HSE06@PBE predicts that Al3GaSbAs3 in R3m has a theoretical band gap of 1.25 eV.

PBEsol predicts that the (110) surface of TiNbSi4 in F222 (6.2 Å film) has a work function of 4.24 eV.

PET-MAD-S 1.6 (machine-learned potential) gives TiTaNbC3 in I4mm a bulk modulus of 244 GPa.

PBE predicts that the (11-20) surface of GaAl2P3 in P3m1 (3.9 Å film) has an electron affinity of 3.78 eV.

PET-OMAD-S (machine-learned potential) gives the (11-20) surface of InAl2As3 in P3m1 (4.1 Å film) a surface energy of 0.58 J/m².

PBEsol predicts that Ba4Pd8PN3Sb4 in I4mm has a density of states within about 0.4 eV of the Fermi level of 0.624 states/eV per atom.

PBE gives ordered Ge0.5Si0.5O2 in C222_1 a lattice constant a of 7.164 Å, a lattice constant b of 7.169 Å and a lattice constant c of 7.110 Å.

PBEsol predicts that the (101) surface plane of defect stannite zinc indium selenide (10.2 Å film) has an electron affinity of 4.67 eV.